{"compound": "rutile GeO₂", "system": "Cr at the Ge position (Cr_Ge), charge -1, spin 3/2, about D2h symmetry", "method": "HSE06", "total chromium spin population [electrons]": 2.81, "total germanium spin population [electrons]": 0.03, "total oxygen spin population [electrons]": 0.16}
{"compound": "orthorhombic Si₂N₂O", "space_group": "Cmc2₁", "system": "Cr at the Si position (Cr_Si), defect charge -1, electron spin 3/2, point symmetry ~C1", "method": "PBEsol on HSE06 geometries", "total chromium spin population [electrons]": 2.65, "total nitrogen spin population [electrons]": 0.17, "total oxygen spin population [electrons]": 0.09, "total silicon spin population [electrons]": 0.10}